## bare C54-TiSi2(001), surface Ti atom (bonded to 8 Si, and to S of the adsorbate; level with the adsorbate-free surface's top heavy atom) beside intact adsorbed BuSH, coverage 0.64 per nm²
PBEsol ΔSCF on r2SCAN+rVV10 geometries results
remark: its lab check passed, but had no case like this; the thin slab distorts; the surface is metastable, as it has a lower form
ΔBE(Ti 2p3/2) vs. the substrate peak: 0.47 eV

## clean TiN(100) surface, surface Ti atom (bonded to 5 N, and to Cl of the adsorbate; level with the adsorbate-free surface's top heavy atom; one of 4 alike) beside intact adsorbed ZrCl4, at a coverage of 0.86/nm²
RPBE ΔSCF on r2SCAN+rVV10 geometries results
remark: its lab check passed, but had no case like this
ΔBE(Ti 2p3/2) vs. the substrate peak: 0.07 eV

## bare rutile TiO2(110), surface Ti atom (bonded to 5 O, and to Cl of the adsorbate; 1.4 Å below the adsorbate-free surface's top heavy atom; one of 2 alike) beside the adsorbed product of the step MoO2Cl2 → MoO2Cl* + Cl*, coverage 0.87 per nm²
PBEsol ΔSCF on r2SCAN+rVV10 geometries results
remark: its lab check passed, but had no case like this; the product may have lower forms; less sure, as electrons probably drifted into a level that the hole pulls down; less sure for a transition metal in a compound
ΔBE(Ti 2p3/2) vs. the substrate peak: 0.07 eV